compound & system & functional & remark & standard-state Gibbs free energy change (25 °C) [kJ/mol] \\
\hline
the aqueous conversion of [Cd(C6H4O2)(H2O)3] (distorted square pyramidal, singlet, ligand bound by 2 phenolic O) to [Cd(C6H5O2)(OH)(H2O)3] (trigonal bipyramidal, singlet, ligand bound by 1 phenolic O, protonated at phenolic O) & balanced by liquid water; ligand, in any protonation state: catecholate & PBE0-D3(BJ)/SMD//B3LYP-D4 with no outer waters & not checked against measurements & 22.0 \\
aqueous conversion of [Ni(OH)3(H2O)3]⁻ (distorted octahedral, triplet) to [Ni(OH)3(H2O)]⁻ (tetrahedral, triplet) & balanced by liquid water & ωB97M-V/SMD//B3LYP-D4 with no outer waters & not checked against measurements & -12.1 \\
aqueous conversion of [Ti(C3H6NO2)(OH)3(H2O)] (distorted octahedral, singlet, ligand bound by 1 amine N and 1 carboxyl O) to [Ti(C3H6NO2)(OH)3] (trigonal bipyramidal, singlet, ligand bound by 1 amine N and 1 carboxyl O) & balanced by liquid water; ligand, in any protonation state: L-alaninate & ωB97M-V/SMD//B3LYP-D4 with no outer waters & not checked against measurements & 6.6 \\
the aqueous conversion of [Zn(C4H5NO4)(H2O)3] (octahedral, singlet, ligand bound by 1 amine N and 2 carboxyl O) to [Zn(C4H5NO4)(H2O)4] (octahedral, singlet, ligand bound by 1 amine N and 1 carboxyl O) & balanced by liquid water; ligand, in any protonation state: iminodiacetate & PBE0-D3(BJ)/SMD//B3LYP-D4 with no outer waters & not checked against measurements & 31.7 \\